First-principles data

At the PET-OMat-S (machine-learned potential) level, As2 B1 Ga2 N1 [Cm, no. 8] shows a highest Γ-point phonon frequency of the simulation cell of 623.7 cm-1.
According to PET-MAD-S 1.6 (machine-learned potential), As1 B3 Ga1 Sb3 [Pmm2, no. 25] has a ΔHf of 0.17 eV/atom.
At the r2SCAN meta-GGA level, Hf1 O4 Pb1 [Pmmm, no. 47] shows a ΔHf of -2.42 eV/atom.
According to r2SCAN meta-GGA, Au1 Ga1 S2 [I4̄2d, no. 122] has a ΔHf of -0.46 eV/atom.
At the LAK level, Ag1 Cd1 Zn1 [P6̄m2, no. 187] shows an electronic density of states near the Fermi level (within about 0.2 eV) of 0.262 states/eV per atom and a mean magnitude of the group velocity on the Fermi surface of 11.32 10⁵ m/s.
At the r2SCAN meta-GGA level, Cd2 Ge1 Se4 [I4̄2m, no. 121] ((001) in-plane biaxial strain of +2.4%) (remark: without LO-TO splitting) shows a highest-frequency Γ mode without LO–TO splitting of 282 cm-1.
According to DFT (PBEsol), BaZnO2 [Cmcm] (-1% biaxial strain in the (010) plane) has a static dielectric constant κ of 18.6.
According to DFT (PBEsol), Nb1 Si4 V3 Y4 [I4̄2m, no. 121] has a cell volume per atom of 18.9 Å^3/atom.